First-principles data

DFT (r2SCAN) gives tetragonal In₂AlSb₃(100) surface (I4̄m2) (6.9 Å film) an ionization potential of 4.9 eV.
DFT (LDA) gives rhombohedral GeBiSbTe₄ (R3m) (remark: without LO-TO splitting) a highest phonon wavenumber at q = 0 (without LO–TO splitting) of 174 1/cm.
PET-OMat-S (machine-learned potential) predicts that AuCuSn8 (C222) has a volume per atom of 26 A^3/atom.
DFT-PBEsol predicts that trigonal ordered In₀.₂₅Ga₀.₅Sc₀.₂₅N (P3m1) has a volume per atom of 13 A^3/atom.
PBE+D3(BJ) gives a 2D sheet of monoclinic ordered BiBr₁.₅I₁.₅ (Cm) (2 layers) (remark: doubtful) a conduction band minimum below the vacuum level of 4.0 eV.
DFT (LDA) gives hexagonal HgSbTe₂(112̄0) surface (P6̄m2) (5.2 Å film) (remark: doubtful) a density of states within about 0.2 eV of the Fermi energy of 0.396 states/eV per atom.
DFT-PBEsol gives monoclinic Ti₃NiSi₄ (Pm) a cell length a of 4.939 Å, a cell parameter along the b axis of 3.870 Å and a c of 5.906 Å.
hybrid DFT (HSE06) gives a (110)-oriented film of Cs₂PtBr₆ (about 8 Å thick, with H for the outermost Br) an ionization potential of 6.3 eV.
DFT-PBEsol gives orthorhombic HfWO₄ (Cmmm) a bulk modulus K of 254 GPa.
rVV10 gives Pt a density of states within about 0.2 eV of the Fermi energy of 1.875 states/eV per atom and a mean magnitude of the group velocity on the Fermi surface of 4.058 10⁵ m/s.
As measured, GaS (P63/mmc) has an ionisation energy of 6.5 eV. r2SCAN+D3(BJ) gives a 2D sheet of β-GaS (1 layer) an ionization potential of 6.6 eV.
rev-vdW-DF2 gives tetragonal Co₂ZrSi₂(100) surface (I4/mmm) (9.3 Å film) a work function of 4.7 eV.
DFT (r2SCAN) gives Ga at the Ti position in alpha-PbO2-type TiO₂ (25% Ga) a total spin moment per cell of 1 μ_B and a maximum site-projected spin moment of 0.415 μ_B.
rSCAN predicts that monoclinic Hf₂SnS₆ (C2/m) has a directionally averaged hole effective mass (harmonic mean) of 0.927 m_0.
DFT (r2SCAN) gives orthorhombic AlBP₂ (Imm2) (remark: doubtful: it includes the strain energy of another functional's geometry) a ΔEf of -0.1 eV atom⁻¹.
DFT-PBE predicts that pyrite-type IrS₂(001) surface (5.7 Å film) has a work function of 5.0 eV.